First-principles data

r²SCAN+SOC gives Ca3Zn (Pm-3m) (remark: doubtful) a Fermi-surface average of vF of 2.974 10⁵ m/s.
PBEsol gives CuAg (P4/nmm) (remark: doubtful) a Fermi-surface average of vF of 10.85 10⁵ m/s.
LDA gives WCu2Ni (Pmmm) (remark: doubtful) a Fermi-surface average of vF of 3.632 10⁵ m/s.
WC gives MgCuIn (I4mm) (remark: doubtful) a Fermi-surface average of vF of 9.727 10⁵ m/s.
r²SCAN predicts that AuSnSb2 (Cmmm) (pressurized to 2 GPa) has a Fermi-surface average of vF of 9.878 10⁵ m/s.
PBEsol predicts that Ba2AuCu (Fm-3m) (remark: doubtful) has a Fermi-surface average of vF of 4.657 10⁵ m/s.
HISS predicts that PtRh (Pmmn) (remark: doubtful) has a Fermi-surface average of vF of 4.315 10⁵ m/s.
r²SCAN predicts that Mg3Ca (Pm-3m) (constrained to the Mg3Y lattice) (remark: doubtful) has a Fermi-surface average of vF of 7.778 10⁵ m/s.
LDA predicts that Al2In (C2/m) (remark: doubtful) has a Fermi-surface average of vF of 13.74 10⁵ m/s.
r²SCAN predicts that MgCd (P4/mmm) (constrained to the PdCd lattice) (remark: doubtful) has a Fermi-surface average of vF of 12.67 10⁵ m/s.
r²SCAN predicts that CaZrCu2 (P4/mmm) (remark: doubtful) has a Fermi-surface average of vF of 3.125 10⁵ m/s and a bare c-axis plasma frequency ωp,c of 2.260 eV.
LDA predicts that L12 AgCu3 (Pm-3m) (constrained to the PdCu3 lattice) (remark: doubtful) has a Fermi-surface average of vF of 8.923 10⁵ m/s.
HSE06 gives MgWRh2 (P4/mmm) (biaxially strained by +4.5% in the (100) plane) (remark: doubtful) a Fermi-surface average of vF of 5.979 10⁵ m/s and an elastic strain energy of 65.03 meV/atom.
r²SCAN predicts that Au2MgZn (P4/mmm) (on the lattice of Au2AgZn) (remark: doubtful) has a Fermi-surface average of vF of 11.73 10⁵ m/s.
MS-B86bl predicts that CaSn2Sb (P4/mmm) (ε_biax = -4.5% in the (001) plane, all other strains zero) (remark: doubtful) has a Fermi-surface average of vF of 8.068 10⁵ m/s and an elastic strain energy of 44.65 meV/atom.
OFR2 predicts that CaGe (Cmcm) (remark: doubtful) has a Fermi-surface average of vF of 3.847 10⁵ m/s.
LDA predicts that MoCu (P21/m) (constrained to the MoAg lattice) (remark: doubtful) has a Fermi-surface average of vF of 4.138 10⁵ m/s.
AM05 predicts that WZn (P21/m) (remark: doubtful) has a Fermi-surface average of vF of 4.984 10⁵ m/s.
TM gives full-Heusler MnCo2Al a Fermi-surface average of vF of 1.646 10⁵ m/s, a DOS spin polarization near EF of 86.00 % and a largest on-site spin moment of 2.608 μB.
HISS gives Sr2Y (I4/mmm) a Fermi-surface average of vF of 2.463 10⁵ m/s.
r²SCAN gives Al2Y (I4/mmm) (remark: doubtful) a Fermi-surface average of vF of 5.412 10⁵ m/s.
optB88-vdW gives ZrZnAl2 (P4/mmm) (remark: doubtful) a Fermi-surface average of vF of 8.038 10⁵ m/s.
r²SCAN gives ZrS (P4/nmm) (remark: doubtful) a Fermi-surface average of vF of 4.749 10⁵ m/s.
HSE06 predicts that hexagonal close-packed Al has a Fermi-surface average of vF of 16.55 10⁵ m/s.